Simulation summary

monoclinic Ca₂MoO₆W (C2/m, no. 12) / r²SCAN+U / Bader partial charge averaged over Ca sites 1.61 e / Bader partial charge averaged over W sites 2.85 e / Bader partial charge averaged over Mo sites 1.98 e / Bader partial charge averaged over O sites -1.34 e
ScHf2Rh5 (Pbam) / DFT-r2SCAN / Bader partial charge averaged over Sc sites 1.56 e / Bader partial charge averaged over Hf sites 1.71 e / Bader partial charge averaged over Rh sites -0.99 e
monoclinic C₁₂H₁₀Br₂N₂ (P2₁/c, no. 14) / r²SCAN+rVV10 / Bader partial charge averaged over C sites 0.17 e / Bader partial charge averaged over H sites 0.09 e / Bader partial charge averaged over N sites -1.29 e / Bader partial charge averaged over Br sites -0.18 e
monoclinic Hf₂SbSe₆ (C2/m, no. 12) / r²SCAN+rVV10 / Bader partial charge averaged over Hf sites 2.08 e / Bader partial charge averaged over Sb sites 1.15 e / Bader partial charge averaged over Se sites -0.88 e
monoclinic Sr₃Zn₅ (C2/m, no. 12) / DFT-r2SCAN / Bader partial charge averaged over Sr sites 1.28 e / Bader partial charge averaged over Zn sites -0.77 e
LaTaO3(TeO3) (P-1) / DFT-r2SCAN / Bader partial charge averaged over La sites 2.26 e / Bader partial charge averaged over Ta sites 2.96 e / Bader partial charge averaged over Te sites 2.40 e / Bader partial charge averaged over O sites -1.27 e
Tl6MnBr8 (Fm-3m) / r²SCAN+U+rVV10 / Bader partial charge averaged over Tl sites 0.68 e / Bader partial charge averaged over Mn sites 1.37 e / Bader partial charge averaged over Br sites -0.68 e
monoclinic AlCa₂Ni₂ (C2/c, no. 15) / DFT-r2SCAN / Bader partial charge averaged over Ca sites 1.29 e / Bader partial charge averaged over Ni sites -1.60 e / Bader partial charge averaged over Al sites 0.62 e